TiWO5 (I4mm) by GGA-PBEsol (remark: doubtful) → directional harmonic mean hole mass ⟨1/m_h*⟩⁻¹ 1.449 m₀
tetragonal SnSi₆C₇ (I-4m2) by GGA-PBE (remark: doubtful) → directional harmonic mean hole mass ⟨1/m_h*⟩⁻¹ 0.632 m₀
2H-AuAlO₂, +0.5% (0001) biaxial strain by GGA-PBEsol (remark: doubtful) → directional harmonic mean hole mass ⟨1/m_h*⟩⁻¹ 1.547 m₀
trigonal B₃PAsSb (P3m1) by PBE+D3 → directional harmonic mean hole mass ⟨1/m_h*⟩⁻¹ 0.256 m₀
tetragonal InGa₂Al₅N₈ (P-42m), -1.5% (001) biaxial strain by LDA → directional harmonic mean hole mass ⟨1/m_h*⟩⁻¹ 0.561 m₀
trigonal Al₃SbAs₂ (P3m1), -1.5% (0001) biaxial strain by GGA-PBE → directional harmonic mean hole mass ⟨1/m_h*⟩⁻¹ 0.228 m₀, E_strained − E_unstrained 4.992 meV/atom, direction-averaged in-plane stress σ_ip (positive for tension) -2.091 GPa
monoclinic B₆N₅P (Cm) by GGA-PBEsol → directional harmonic mean hole mass ⟨1/m_h*⟩⁻¹ 0.322 m₀, polycrystalline shear modulus in the Voigt-Reuss-Hill approximation 295.8 GPa, Hill-averaged Young's modulus 676.6 GPa, Poisson's ratio (Voigt–Reuss–Hill average) 0.144, Vickers hardness (empirical model) 44.67 GPa
orthorhombic In₂BP₂As (Imm2) by LDA (remark: doubtful: the gap is so narrow that the bands may be inverted) → directional harmonic mean hole mass ⟨1/m_h*⟩⁻¹ 0.124 m₀
rhombohedral ordered KCl₀.₇₅Br₀.₂₅ (R-3m), +2% (0001) biaxial strain by r²SCAN → directional harmonic mean hole mass ⟨1/m_h*⟩⁻¹ 2.503 m₀, E_strained − E_unstrained 1.982 meV/atom, direction-averaged in-plane stress σ_ip (positive for tension) 0.482 GPa
rhombohedral ordered Mg₀.₅Zn₀.₅O (R-3m) by GGA-PBEsol → directional harmonic mean hole mass ⟨1/m_h*⟩⁻¹ 1.076 m₀
orthorhombic MgCdGe₂O₆ (Pmn2₁) by GGA-PBE → directional harmonic mean hole mass ⟨1/m_h*⟩⁻¹ 1.792 m₀
In6P5As (Cm), +1% uniaxial strain along [001] by GGA-PBEsol → directional harmonic mean hole mass ⟨1/m_h*⟩⁻¹ 0.081 m₀, E_strained − E_unstrained 0.588 meV/atom, uniaxial tensile stress (negative in compression) 0.863 GPa